Task: estimate the r²SCAN result for an O atom (bonded to 2 In and 2 Zn; 3.87 Å from the defect) at an O vacancy holding one H (charge -1; as H on metal; the missing O was bonded to 1 In, 1 Ga and 1 Zn; nearest metals In at 1.9 Å, Ga at 2.1 Å, Zn at 2.1 Å, Ga at 2.8 Å and Ga at 3.2 Å) in InGaZnO4 with an amorphous structure (remark: not checked against measurements; a learned potential made the glass; it may ionize in a larger cell; metals trap two of the electrons, and in HSE06 such forms are almost never as stable as charge +1; without the cell's charged background, about 0.2 eV higher per unit of positive charge; with the core hole its sign may differ).
Answer: initial-state oxygen 1s core-electron binding energy minus its mean value in the film without defects 0.01 eV and defect-induced initial-state shift in the O 1s binding energy of the same atom -0.14 eV

Task: estimate the r²SCAN result for an O atom (bonded to 2 In and 1 Ga; 3.06 Å from the defect) at an O vacancy holding one H (charge +1; as H on metal; the missing O was bonded to 2 In and 1 Ga; nearest metals In at 1.9 Å, In at 2.1 Å, Ga at 2.6 Å, Ga at 3.1 Å and Ga at 3.3 Å) in amorphous ternary oxide containing indium and gallium in a mole ratio of 2 to 1 (remark: not checked against measurements; a learned potential made the glass; without the cell's charged background, about 0.2 eV higher per unit of positive charge; with the core hole its sign may differ).
Answer: initial-state oxygen 1s core-electron binding energy minus its mean value in the film without defects -0.30 eV and defect-induced initial-state shift in the O 1s binding energy of the same atom 0.05 eV

Q: What does r²SCAN give for an O atom (bonded to 2 In and 1 Zn; 3.01 Å from the defect) at interstitial H (charge +1; as a hydroxyl; nearest metals Zn at 2.5 Å, Zn at 2.7 Å, Zn at 2.8 Å, In at 2.9 Å and Ga at 3.6 Å) in amorphous multicomponent oxide with In, Ga and Zn cations in a mole ratio of 4:2:3 (remark: not checked against measurements; a learned potential made the glass; without the cell's charged background, about 0.2 eV higher per unit of positive charge; with the core hole its sign may differ)?
A: The initial-state oxygen 1s core-electron binding energy minus its mean value in the film without defects is -0.82 eV and the defect-induced initial-state shift in the O 1s binding energy of the same atom is 0.13 eV.